Calculated properties

CuMg11Ni12O24 [P-1] was studied in r2SCAN+U, where its net magnetic moment equals 0.00 μB per atom.
Within r2SCAN+U, Sr7CrTa4V4O24 [P222] is found to have a volume of 12.3 Å³ per atom.
Within r2SCAN+rVV10, InO6TeTl [P321] is found to have a calculated band gap of 1.03 eV.
Within r2SCAN+rVV10, a (103)-oriented surface of In2Mg [I4/mmm] is found to have a surface energy of 0.58 J/m².
Within r2SCAN+D4, Bi2Hf3N2 [R-3m] is found to have a formation energy of -1.14 eV per atom.
Within optB86b-vdW, CsTiTa4Ru4Rh2Sb6 [P-3m1] is found to have a volume of 21.6 Å³ per atom.
Ga8HNi8 [P4/mmm] (no spin) was studied in r2SCAN meta-GGA, where its formation energy equals -0.27 eV per atom.
BaRh2Sb2 [Pnma] was studied in r2SCAN+rVV10, where its bulk modulus equals 66 GPa.
Within r2SCAN+rVV10, a (20-3)-oriented surface of C4GaV8 [C2/m] is found to have a work function of 4.21 eV.
Within r2SCAN meta-GGA, the (100) surface of MoGeSi [Pnma] is found to have a work function of 4.90 eV.
Within r2SCAN meta-GGA, VWGaB2 [Pmmn] is found to have a volume of 10.6 Å³ per atom.
ordered Hf0.25Ti0.75O2 [P-1] was studied in r2SCAN+rVV10, where its net magnetic moment equals 0.00 μB per atom.
HfN10NaSc7Ti [R3m] was studied in DFT-LDA, where its formation energy equals -2.07 eV per atom.
Fe2MnO24P6Sb2 [R-3] was studied in r2SCAN+U, where its largest atomic moment equals 4.43 μB, its magnetisation equals 0.13 T and its lead of parallel spins over the best other order equals -5 meV per magnetic atom.
Within r2SCAN+rVV10, AgBiK4Te [R3m] is found to have a volume of 42.5 Å³ per atom.
Ga4GeSiTe4 [P3m1] was studied in r2SCAN+rVV10, where its density equals 5.21 g/cm³, its energy above competing phases equals 13 meV/atom and its cohesive energy equals 3.42 eV/atom.
Within r2SCAN meta-GGA, Al16La3Nb8Th [P4/mmm] is found to have a net magnetic moment of 0.00 μB per atom.
The (111) surface of SrB3C3 [Pm-3n] was studied in r2SCAN meta-GGA, where its surface energy equals 1.00 J/m².
Within r2SCAN meta-GGA, SrZn11 [I41/amd] is found to have a shear modulus of 58 GPa and a Young's modulus of 141 GPa.
O20S3Te6 [Pm] was studied in r2SCAN+D4, where its volume equals 14.9 Å³ per atom.
Within r2SCANh, O6Pa2Zn [P-31m] is found to have a formation energy of -3.11 eV per atom.
A (101)-oriented surface of Ir4Zn [I4/m] was studied in r2SCAN meta-GGA, where its work function equals 4.96 eV.
Within r2SCAN meta-GGA, the (11-20) surface of Cu9Sb3BTe12 [R3] (slab: large) is found to have an adsorption energy of H2O by r2SCAN of -0.60 eV, an adsorption energy of NH3 by r2SCAN of -0.94 eV and an adsorption energy of H2O less that of NH3 by r2SCAN of 0.34 eV.
Within G₀W₀@r2SCAN, rock-salt CaO [Fm-3m] is found to have a calculated least direct gap by G0W0 with spin-orbit coupling of 6.90 eV and a calculated excess of the least direct gap over the band gap by G0W0 with spin-orbit coupling of 0.45 eV.
Within HSE06 hybrid DFT, Cs2NaAs [Cmcm] is found to have a calculated least direct gap of 1.06 eV and a calculated band gap with spin-orbit coupling of 0.88 eV.
Within HSE06+D3, CdClHSe4Zn3 [P21/m] is found to have a volume of 22.5 Å³ per atom.
Within r2SCAN meta-GGA, disilicon carbide [I-42d] is found to have a volume of 14.1 Å³ per atom.
A (001)-oriented surface of Nb6O13 [C2/m] was studied in r2SCAN meta-GGA, where its surface energy equals 0.75 J/m².
KLaNi4Si4 [P4/mmm] was studied in r2SCAN meta-GGA, where its bulk modulus equals 41 GPa.
Within HSE06 hybrid DFT, AgBi2CuCl8 [P2/c] is found to have a calculated least direct gap of 2.67 eV and a calculated band gap with spin-orbit coupling of 1.73 eV.
Within r2SCAN meta-GGA, a (001)-oriented surface of C2MoN2Zr4 [I4/mmm] is found to have a work function of 2.38 eV.
Within r2SCAN meta-GGA, Sc2AlSi2 [P4/mbm] is found to have a volume of 17.3 Å³ per atom.